First-principles data

Measurements on CdCl2 (CdCl2 type, R-3m) find a cohesive energy of 178.2 kcal/mol, or 2.576 eV per atom. Measurements on CdCl2 (R-3m) find a density of 4.05 g/cm³ (given as relative density). Within r2SCAN+rVV10, CdCl2 (Pnnm) is found to have a density of 4.17 g/cm³ and a cohesive energy of 2.73 eV/atom. Within r2SCAN+rVV10, Cd(NO3)Cl (Pnma) is found to have a computed band gap of 3.69 eV. La2PI2 (P-3m1, trigonal) was studied in r2SCAN+rVV10, where its magnetic moment equals 0.00 μB per atom. Measurements on AlB2 (P6/mmm) find a formation enthalpy of -16 kcal/mol (298 K). Within DFT (r2SCAN), aluminum diboride (P6/mmm, hexagonal) is found to have a formation energy of -0.04 eV per atom. Li2HfH4 (R-3m, rhombohedral) was studied in r2SCAN, from the Fermi surface, where its mean plasma frequency equals 3.76 eV. half-Heusler TiPtGe (F-43m, cubic) was studied in DFT (r2SCAN), where its computed least direct gap equals 1.98 eV. Within DFT (r2SCAN), LiBi2 (P4/mmm) is found to have a density of 8.61 g/cm³, an energy above competing phases of 91 meV/atom, a cohesive energy of 2.24 eV/atom and a states at Fermi level of 0.38 per eV per atom. LaNi5Sb3 (Cmcm, orthorhombic) was studied in DFT (r2SCAN), where its formation energy equals -0.42 eV per atom. Eu2SnCl6 (P-3m1) was studied in r2SCAN+rVV10 (remark: the magnetic order is undecided), where its magnetic moment equals 1.56 μB per atom. Within DD-r2SCANH, K2NaBP2 (Immm, orthorhombic) is found to have an excess of the least direct gap over the band gap by DD-r2SCANH of 0.47 eV. Within DFT (r2SCAN), UTi2TeO10 (C2/c, monoclinic) is found to have a magnetic moment of 0.00 μB per atom. Ti3SnC2 (R3m, rhombohedral) was studied in DFT (r2SCAN), where its volume equals 13.3 Å³ per atom. Within HSE06 with spin-orbit coupling where it matters, InCl (Cmcm) is found to have an electron effective mass of 0.28 electron masses. As measured, CaAs3 (CaP3 type, P-1) has a density of 4.78 g/cm³ (X-ray density, X-ray diffraction). CaAs3 (C2/m, monoclinic) was studied in DFT (r2SCAN), where its density equals 4.70 g/cm³, its energy above competing phases equals -25 meV/atom, its cohesive energy equals 3.35 eV/atom and its states at Fermi level equals 0.05 per eV per atom. sodium yttrium sulfide (R-3m, rhombohedral) was studied in DFT (r2SCAN), where its density equals 3.23 g/cm³, its energy above competing phases equals -163 meV/atom and its cohesive energy equals 4.92 eV/atom. PbZnTe2 (P3m1, trigonal) was studied in r2SCAN+rVV10, where its density equals 6.92 g/cm³, its energy above competing phases equals 40 meV/atom and its cohesive energy equals 2.92 eV/atom.